crystal, system, functional, formation energy with Fermi level at valence band top (charge +1) [eV], formation energy with Fermi level at valence band top (charge 0) [eV]
ZnAl2O4 spinel, "Al(Zn), in the growth environment that most promotes this defect", r²SCAN with HSE06 band edges, -3.84, 2.07